First-principles data

## aqueous [Mn(C2HO4)(H2O)4]⁺ ion, octahedral, sextet, ligand bound by 2 carboxyl O, protonated at carboxyl O; ligand, in any protonation state: oxalate
B3LYP-D4/C-PCM with no outer waters results
smallest bond length r(Mn–O) to a ligand carboxyl group: 2.163 Å
longest bond distance between Mn and a carboxyl O of the ligand: 2.301 Å
shortest Mn–O(aqua) bond length: 2.194 Å
longest Mn–O(aqua) distance: 2.216 Å

## tellurium-doped Si3Ge (P-4m2) containing 1.9×10²⁰ cm⁻³ of substitutional Te_Si (0.521% of that sublattice), ordered alloy, periodic neutral dopants, 2Si+2Ge neighbor site, undoped r2SCAN lattice parameters, site sym. mm2, w/o SOC
DFT (r2SCAN) results
remark: not checked against measurements; another form is close in energy, and other methods may prefer it; the sampled k-points may miss some valleys
EF − E_CBM of the pure host at equal electron concentration with a homogeneous compensating background charge: 0.296 eV